DFT results

According to PBE+D4, the (11-20) surface of HgZnSeTe (R3m) (6.6 Å film) has an EA of 4.03 eV. At the PBE level, Ni2O3(0001) surface (R-3c) (8.8 Å thin film) shows an EA of 5.15 eV. At the LDA level, the (100) surface of In5P2Sb3 (Imm2) (6.6 Å film) shows an EA of 4.65 eV. At the PBE level, α-cristobalite GeO2(001) surface (P41212) (9.1 Å thin film) shows an EA of 6.01 eV.